compound & case & functional & remark & segregation energy from its most stable site in bulk Ir (negative if bound) (most stable site) [eV] \\
\hline
Al at the Σ11 (113)[1-10] symmetric tilt grain boundary in fcc Ir & 1.17 solute atoms per nm² & r2SCAN meta-GGA & this method missed its lab check & -0.21 \\